A C atom (bonded to 3 H and C; one of 6 alike) of intact adsorbed SiH2(NHtBu)2 on fluorinated monoclinic HfO2(-111), with 18.3 F per nm² (coverage 0.76 per nm²) was studied in HSE06 ΔSCF on r2SCAN+rVV10 geometries (remark: its lab check passed, but had no case like this; the surface is metastable, as it has a lower form; a bond of the surface opens), where its binding energy E_b of the carbon 1s level with respect to the vacuum level of the surface without adsorbates (calibrated to one measured line) equals 290.00 eV.
A C atom (in C8H17N2Ni; bonded to H, N and 2 C; C-N 1.46 Å, C-C 1.52 to 1.53 Å) of the adsorbed product of the step O-H* + Ni(iPr-amd)2 → O-Ni(iPr-amd)* + HiPr-amd (iPr-amd = N,N'-diisopropylacetamidinato) on α-cristobalite SiO2(101) with 4.9 single silanols per nm² (coverage 0.61 per nm²) was studied in PBEsol ΔSCF on r2SCAN+rVV10 geometries (remark: its lab check passed, but had no case like this; the product may have lower forms), where its binding energy E_b of the carbon 1s level with respect to the vacuum level of the surface without adsorbates (calibrated to one measured line) equals 291.86 eV.